Calculated properties

With r2SCAN meta-GGA, we obtain for LaCm₃(PO₄)₄ (Cm, No. 8) a NV (300 K) of 2.5e+21 cm^-3, a separation of the two highest valence bands in the VBM spin channel of 0.00 eV and an absolute energy difference between the majority- and minority-spin VBMs of 0.01 eV. Calculations on Ti3SnH2 (Ama2) with r2SCAN meta-GGA yield a titanium 3d density of states at the Fermi energy per eV per titanium atom of 1.04, a tin 5s density of states at the Fermi energy per eV per tin atom of 0.004, a tin 5p density of states at the Fermi energy per eV per tin atom of 0.086 and a hydrogen 1s density of states at the Fermi energy per eV per hydrogen atom of 0.007.